MnSeTe (space group P3m1)
functional: r2SCAN+rVV10
volume: 23.5 Å³ per atom

Ta2N (ditantalum nitride) (space group P6_3/mmc)
functional: LDA
formation energy: -0.95 eV per atom
experiment: Ta2N (phase not stated): formation enthalpy = -65 kcal/mol (298 K)

AuKSe2 (space group P4/mbm)
functional: HSE06
calculated band gap: 1.77 eV

Mg2SiTe4 (space group I-42m)
functional: LDA
electron effective mass: 0.65 electron masses

GeNb2SiV2 (space group P4mm)
functional: r2SCAN
density: 7.170 g/cm³
mean distance to the nearest neighbour: 2.566 Å
lattice constant a: 3.566 Å
lattice constant c: 7.075 Å
mean distance from the V site to its 8 nearest neighbours: 2.535 Å

AsBiCd (space group P3m1)
functional: MACE-MPA-0 (machine-learned potential)
volume: 28.1 Å³ per atom

AuBGeO4 (space group I-4)
functional: r2SCAN0
calculated band gap: 3.01 eV

CoHfNiTi (space group Amm2)
functional: PBEsol
bulk modulus: 169 GPa